DFT results

Within r²SCAN molecular dynamics, the O primary knock-on atom (PKA) in indium gallium zinc oxide (InGaZnO4) (layered, Ga/Zn-ordered structure, axes b < a < c, bonded to 3 In and 1 Zn, 182-atom cell at 0 K, kicked along [-0.74 1 -0.52], 51° from pointing at a bonded neighbour, on a line that passes 0.7 Å from the Ga atom 3.8 Å ahead) (remark: may be off, as a trajectory didn't conserve energy well) is found to have a highest kinetic energy reached by any atom except the primary knock-on atom after a recoil of 17.2 eV of 1.1 eV.